Q: What does PBEsol give for the (100) surface of MoN<sub>2</sub>W [#58] (4.9 Å film)?
A: The workfunction is 4.6 eV.

Task: estimate the rev-vdW-DF2 result for a 2D sheet of NbSe<sub>4</sub>W [#8] (3 layers).
Answer: workfunction 5.6 eV